* La5Sb3 (space group No. 193): r2SCAN+rVV10 (remark: metallic, and in good metals electrons carry most of the heat) bulk-to-shear modulus ratio 1.82, longitudinal acoustic velocity 3.81 km/s, transverse acoustic velocity 2.15 km/s, mean acoustic wave velocity 2.39 km/s, θ_Debye 222 K, minimum lattice thermal conductivity κ_min 0.44 W m⁻¹ K⁻¹
* ThFe2Al10 (space group No. 63): r²SCAN (remark: metallic, and in good metals electrons carry most of the heat) bulk-to-shear modulus ratio 1.21, longitudinal acoustic velocity 6.53 km/s, transverse acoustic velocity 4.10 km/s, mean acoustic wave velocity 4.51 km/s, θ_Debye 536 K, minimum lattice thermal conductivity κ_min 1.3 W m⁻¹ K⁻¹
* Sr12Au6Sn (space group No. 204): r²SCAN (remark: metallic, and in good metals electrons carry most of the heat) bulk-to-shear modulus ratio 2.74, longitudinal acoustic velocity 2.50 km/s, transverse acoustic velocity 1.24 km/s, mean acoustic wave velocity 1.39 km/s, θ_Debye 126 K, minimum lattice thermal conductivity κ_min 0.26 W m⁻¹ K⁻¹
* Pt2PdGe (space group No. 12): r²SCAN (remark: metallic, and in good metals electrons carry most of the heat) bulk-to-shear modulus ratio 3.80, longitudinal acoustic velocity 4.04 km/s, transverse acoustic velocity 1.78 km/s, mean acoustic wave velocity 2.01 km/s, θ_Debye 242 K, minimum lattice thermal conductivity κ_min 0.69 W m⁻¹ K⁻¹
* C16H14CuIN2S3 (space group P-1): r2SCAN+rVV10 bulk-to-shear modulus ratio 2.71, longitudinal acoustic velocity 2.97 km/s, transverse acoustic velocity 1.48 km/s, mean acoustic wave velocity 1.66 km/s, θ_Debye 217 K, minimum lattice thermal conductivity κ_min 0.64 W m⁻¹ K⁻¹
* AsP (space group No. 166): r2SCAN+rVV10 (remark: metallic, and in good metals electrons carry most of the heat) bulk-to-shear modulus ratio 1.46, longitudinal acoustic velocity 4.21 km/s, transverse acoustic velocity 2.52 km/s, mean acoustic wave velocity 2.79 km/s, θ_Debye 304 K, minimum lattice thermal conductivity κ_min 0.69 W m⁻¹ K⁻¹
* Ba3Si2As4 (space group No. 15): r2SCAN+rVV10 bulk-to-shear modulus ratio 1.68, longitudinal acoustic velocity 4.07 km/s, transverse acoustic velocity 2.34 km/s, mean acoustic wave velocity 2.60 km/s, θ_Debye 249 K, minimum lattice thermal conductivity κ_min 0.50 W m⁻¹ K⁻¹
* Hf2ZrPt4Sb4 (space group No. 121): r²SCAN bulk-to-shear modulus ratio 2.35, longitudinal acoustic velocity 4.19 km/s, transverse acoustic velocity 2.18 km/s, mean acoustic wave velocity 2.44 km/s, θ_Debye 255 K, minimum lattice thermal conductivity κ_min 0.59 W m⁻¹ K⁻¹
* SrCa6Rh (space group No. 15): r²SCAN (remark: metallic, and in good metals electrons carry most of the heat) bulk-to-shear modulus ratio 1.66, longitudinal acoustic velocity 3.70 km/s, transverse acoustic velocity 2.14 km/s, mean acoustic wave velocity 2.38 km/s, θ_Debye 206 K, minimum lattice thermal conductivity κ_min 0.38 W m⁻¹ K⁻¹
* Fe9Ge (space group No. 12): r²SCAN (remark: metallic, and in good metals electrons carry most of the heat) bulk-to-shear modulus ratio 2.12, longitudinal acoustic velocity 5.91 km/s, transverse acoustic velocity 3.18 km/s, mean acoustic wave velocity 3.55 km/s, θ_Debye 464 K, minimum lattice thermal conductivity κ_min 1.3 W m⁻¹ K⁻¹
* SmIr3B2 (space group No. 191): r²SCAN (remark: metallic, and in good metals electrons carry most of the heat) bulk-to-shear modulus ratio 2.06, longitudinal acoustic velocity 5.28 km/s, transverse acoustic velocity 2.87 km/s, mean acoustic wave velocity 3.20 km/s, θ_Debye 399 K, minimum lattice thermal conductivity κ_min 1.1 W m⁻¹ K⁻¹
* AgPdAuO4 (space group No. 74): r²SCAN bulk-to-shear modulus ratio 5.60, longitudinal acoustic velocity 4.25 km/s, transverse acoustic velocity 1.61 km/s, mean acoustic wave velocity 1.83 km/s, θ_Debye 230 K, minimum lattice thermal conductivity κ_min 0.74 W m⁻¹ K⁻¹
* CaHf3Zr2N6 (space group C2/m): r²SCAN (remark: metallic, and in good metals electrons carry most of the heat) bulk-to-shear modulus ratio 1.39, longitudinal acoustic velocity 6.90 km/s, transverse acoustic velocity 4.18 km/s, mean acoustic wave velocity 4.62 km/s, θ_Debye 599 K, minimum lattice thermal conductivity κ_min 1.6 W m⁻¹ K⁻¹
* elpasolite-type K2LiFeF6: r2SCAN+U bulk-to-shear modulus ratio 1.80, longitudinal acoustic velocity 5.36 km/s, transverse acoustic velocity 3.03 km/s, mean acoustic wave velocity 3.37 km/s, θ_Debye 429 K, minimum lattice thermal conductivity κ_min 1.2 W m⁻¹ K⁻¹
* YPt2GeSi (space group P4/nmm): r²SCAN (remark: metallic, and in good metals electrons carry most of the heat) bulk-to-shear modulus ratio 4.66, longitudinal acoustic velocity 4.27 km/s, transverse acoustic velocity 1.74 km/s, mean acoustic wave velocity 1.97 km/s, θ_Debye 225 K, minimum lattice thermal conductivity κ_min 0.63 W m⁻¹ K⁻¹
* chromium antimonate (space group No. 65): r2SCAN+U bulk-to-shear modulus ratio 1.87, longitudinal acoustic velocity 7.91 km/s, transverse acoustic velocity 4.42 km/s, mean acoustic wave velocity 4.92 km/s, θ_Debye 663 K, minimum lattice thermal conductivity κ_min 1.9 W m⁻¹ K⁻¹